Computed values

WSn4S10 [P-3m1] / r²SCAN+rVV10 (remark: doubtful: it includes the strain energy of another functional's geometry) / formation energy -0.53 eV per atom
tetragonal MgHg2N2 [I4/mcm, no. 140] / PET-OMat-S (machine-learned potential) / energy relative to the P-3m1 structure 570.6 meV/atom
tetragonal Y2ScBN4 [I4/mmm, no. 139] / DFT-PBE / volume 12.6 Å³ per atom
rhombohedral ScAlO3 [R3c, no. 161] / SevenNet-0 (machine-learned potential) (remark: without LO-TO splitting) / highest zone-center phonon 693 cm⁻¹